Q: What does rev-vdW-DF2 give for the reaction Ir(acac)(CO)2* → Ir(CH3C(O)CC(CH3)O)(CO)2* + H* on Ir(111) precovered with 5.0 O per nm² (1.61 nm² cell, acac: acetylacetonate) (remark: this method missed its lab check on clean surfaces' barriers)?
A: The forward activation barrier from the adsorbed reactant is 1.32 eV, the reverse barrier height, E_b,rev, from products at infinite separation on the surface is 1.46 eV and the transition-state energy referenced to the vapour-phase reactant is -1.18 eV.

Q: What does optB88-vdW//rev-vdW-DF2 give for the reaction C2H2* → 2 CH* on Mo(111) (remark: the same calculation in rev-vdW-DF2 missed its lab check; the saddle has no imaginary mode on a rigid slab)?
A: The forward activation barrier from the adsorbed reactant is 0.89 eV and the transition-state energy referenced to the vapour-phase reactant is -2.34 eV.

Q: What does optB88-vdW//rev-vdW-DF2 give for the reaction Ni(Me-amd)2* → Ni(CH3NC(CH3)NCH2)(Me-amd)* + H* on Ni/Si-terminated NiSi(111) (Me-amd: N,N'-dimethylacetamidinate) (remark: the same calculation in rev-vdW-DF2 missed its lab check)?
A: The forward activation barrier from the adsorbed reactant is 1.42 eV and the transition-state energy referenced to the vapour-phase reactant is -3.54 eV.

Task: estimate the r2SCAN+rVV10//rev-vdW-DF2 result for the Ti(HF)(NH)F* fragmentation step giving Ti(NH)F* + HF* on a TiN(100) slab with an N/Ti mixed termination (remark: the same calculation in rev-vdW-DF2 missed its lab check; freeing the products takes more than this barrier; a reactant or product has no intact minimum).
Answer: forward activation barrier from the adsorbed reactant 0.25 eV

Task: estimate the rev-vdW-DF2 result for CH3CH(CH2)CH3 detachment on Al/Ir-terminated IrAl(110) (Al(CH3CH(CH2)CH3)(acac) → Al(acac) + CH3CH(CH2)CH3, all species adsorbed) (acac: acetylacetonate) (remark: this method missed its lab check).
Answer: forward activation barrier from the adsorbed reactant 1.01 eV

Task: estimate the r2SCAN+rVV10//rev-vdW-DF2 result for CH3C(CH)N(a) → CH3CN(a) + CH(a) on the tungsten (110) surface (remark: the same calculation in rev-vdW-DF2 missed its lab check).
Answer: forward activation barrier from the adsorbed reactant 0.55 eV

Q: What does RPBE//rev-vdW-DF2 give for the elementary step N2* → 2N* on Rh(111) in the presence of 4.0 NH* per nm² (1.01 nm² cell)?
A: The forward activation barrier from the adsorbed reactant is 2.78 eV, the reverse barrier height, E_b,rev, from products at infinite separation on the surface is 2.59 eV, the transition-state energy referenced to the vapour-phase reactant is 2.69 eV and the coverage-induced shift of the transition-state energy from its clean-surface value, both relative to the gas phase is 0.31 eV.

Task: estimate the rev-vdW-DF2 result for the dissociation of adsorbed HCOOH into adsorbed CHOH and O on CO-precovered Ru(0001) (9.8 CO per nm²) (1.02 nm² cell) (remark: this method missed its lab check on clean surfaces' barriers).
Answer: forward activation barrier from the adsorbed reactant 1.45 eV, reverse barrier height, E_b,rev, from products at infinite separation on the surface 1.45 eV and coverage-induced shift of the transition-state energy from its clean-surface value, both relative to the gas phase 0.50 eV

Task: estimate the optB88-vdW//rev-vdW-DF2 result for the reaction cyclo[CH2CH2CH2CH2CH2CH]* → cyclo[CH2CH2CH2CH2CHCH]* + H* on Al-terminated RuAl(100) (remark: the same calculation in rev-vdW-DF2 missed its lab check).
Answer: forward activation barrier from the adsorbed reactant 1.15 eV

Q: What does rev-vdW-DF2 give for dissociation of adsorbed SiF2I2 into SiFI2* and F* on Si-terminated t-MoSi2(112) (tetragonal) (remark: this method missed its lab check)?
A: The forward activation barrier from the adsorbed reactant is 0.77 eV and the transition-state energy referenced to the vapour-phase reactant is 0.22 eV.

Task: estimate the rev-vdW-DF2 result for CHCHO(a) → HCO(a) + CH(a) on the copper (111) surface (remark: this method missed its lab check).
Answer: forward activation barrier from the adsorbed reactant 1.86 eV

Q: What does RPBE//rev-vdW-DF2 give for cyclo[CCH2CH2CHCHCH2CH2CH]* → cyclo[CCH2CH2CHCHCHCH2CH]* + H* on Al-terminated θ-CuAl2(001)?
A: The forward activation barrier from the adsorbed reactant is 1.35 eV.

Q: What does rev-vdW-DF2 give for the reaction AlH2(N(CH3)2)* → AlH2* + N(CH3)2* on Al/Co-terminated CoAl(110) (remark: this method missed its lab check)?
A: The forward activation barrier from the adsorbed reactant is 1.01 eV and the transition-state energy referenced to the vapour-phase reactant is -2.54 eV.

Task: estimate the r2SCAN+rVV10//rev-vdW-DF2 result for the Sc(C2H5)I2* fragmentation step giving ScI2* + C2H5* on an Al3Sc(111) slab with an Al/Sc mixed termination (remark: the same calculation in rev-vdW-DF2 missed its lab check).
Answer: forward activation barrier from the adsorbed reactant 0.60 eV

Task: estimate the RPBE//rev-vdW-DF2 result for the reaction Al(CH2CHCH2)(C2H5)* → Al(C2H5)* + CH2CHCH2* on Al/Rh-terminated RhAl(110) (remark: a bond is so stretched that an adsorbate may be little more than its pieces).
Answer: forward activation barrier from the adsorbed reactant 0.25 eV

Task: estimate the r2SCAN+rVV10//rev-vdW-DF2 result for the reaction RuO* → Ru* + O* on Ru/Si-terminated CsCl-type RuSi(110) (remark: the same calculation in rev-vdW-DF2 missed its lab check).
Answer: forward activation barrier from the adsorbed reactant 0.45 eV

Task: estimate the r2SCAN+rVV10//rev-vdW-DF2 result for the reaction COOH* → CO2* + H* on Si-terminated Mo5Si3(110) (remark: the same calculation in rev-vdW-DF2 missed its lab check).
Answer: forward activation barrier from the adsorbed reactant 1.00 eV

Q: What does optB88-vdW//rev-vdW-DF2 give for the surface reaction SiH2Cl2* → SiHCl2* + H* on the Si-terminated IrSi(011) surface (axes b < a < c) (remark: the same calculation in rev-vdW-DF2 missed its lab check)?
A: The forward activation barrier from the adsorbed reactant is 0.09 eV and the transition-state energy referenced to the vapour-phase reactant is -0.39 eV.

Q: What does RPBE//rev-vdW-DF2 give for the reaction Ni(tmeda)(C2H4)Cl* → Ni(tmeda)Cl* + C2H4* on Al/Ni-terminated NiAl(110) (tmeda: tetramethylethylenediamine) (remark: a bond is so stretched that an adsorbate may be little more than its pieces; only an estimate, as no saddle converged; the top lies below the separated reactants or products)?
A: The forward activation barrier from the adsorbed reactant is -0.06 eV.

Task: estimate the rev-vdW-DF2 result for SiHN(C(CH3)(NCH(CH3)2))(CH(CH3)2)* → SiN(C(CH3)(NCH(CH3)2))(CH(CH3)2)* + H* on Si-terminated NiSi2(111) (remark: this method missed its lab check).
Answer: forward activation barrier from the adsorbed reactant 0.42 eV

Task: estimate the r2SCAN+rVV10//rev-vdW-DF2 result for the reaction Mo((CH3)3CN)2* → Mo(CH3C(CH2)(CH3)N)((CH3)3CN)* + H* on Si-terminated Mo3Si(110) (remark: the same calculation in rev-vdW-DF2 missed its lab check).
Answer: forward activation barrier from the adsorbed reactant 1.06 eV

Q: What does optB88-vdW//rev-vdW-DF2 give for dissociation of adsorbed SiH3Cl into SiH2Cl* and H* on Si-terminated t-WSi2(112) (tetragonal) (remark: the same calculation in rev-vdW-DF2 missed its lab check; the saddle is mainly another motion than the bond's breaking)?
A: The forward activation barrier from the adsorbed reactant is 0.38 eV and the transition-state energy referenced to the vapour-phase reactant is -0.01 eV.

Task: estimate the optB88-vdW//rev-vdW-DF2 result for the reaction NbHCp2* → NbCp2* + H* on Si-terminated NbSi2(10-12) (remark: the same calculation in rev-vdW-DF2 missed its lab check; the surface itself rearranges; the barrier may be far too high, as the path may not begin at the reactant's lowest pose).
Answer: forward activation barrier from the adsorbed reactant 0.92 eV

Task: estimate the optB88-vdW//rev-vdW-DF2 result for the reaction CHC* → CH* + C* on Pt(111) (remark: the same calculation in rev-vdW-DF2 missed its lab check).
Answer: forward activation barrier from the adsorbed reactant 0.76 eV